r2SCAN meta-GGA predicts that TlLi [Cmcm] (spin polarization neglected) has an E<sub>f</sub> of -0.2 eV atom⁻¹. As measured, TlLi (β-brass type, Pm-3m) has a formation enthalpy of -53.6 kJ/mol (298 K).
r2SCAN meta-GGA predicts that MgRh8Sn2 [Immm] has an E<sub>f</sub> of -0.2 eV atom⁻¹.
r2SCAN meta-GGA gives Ti<sub>3</sub>ON [R3c] an E<sub>f</sub> of -1.9 eV atom⁻¹.
r2SCAN meta-GGA gives ilmenite-type calcium stannate an E<sub>f</sub> of -2.5 eV atom⁻¹.
r2SCAN meta-GGA predicts that Zr3AsTe3 [P21/m] has an E<sub>f</sub> of -1.1 eV atom⁻¹.
r2SCAN+rVV10 gives SnAl<sub>2</sub>O<sub>4</sub> [Ama2] an E<sub>f</sub> of -2.7 eV atom⁻¹.
r2SCAN meta-GGA predicts that RbOF [I4mm] has an E<sub>f</sub> of -1.2 eV atom⁻¹.
r2SCAN meta-GGA gives FeLaSi [P4/nmm] (spin polarization neglected) an E<sub>f</sub> of -0.4 eV atom⁻¹.
GGA-PBEsol predicts that PdSbTe [P2<sub>1</sub>3] has an E<sub>f</sub> of -0.4 eV atom⁻¹.
r2SCAN meta-GGA gives FeMn<sub>3</sub>S<sub>6</sub> [R-3] an E<sub>f</sub> of -0.8 eV atom⁻¹.
r2SCAN+rVV10 gives MnAc<sub>2</sub>O<sub>5</sub> [Pnma] an E<sub>f</sub> of -3.2 eV atom⁻¹.
HSE06 hybrid DFT gives Zn<sub>2</sub>CdO<sub>3</sub> [Cmc2<sub>1</sub>] an E<sub>f</sub> of -1.4 eV atom⁻¹.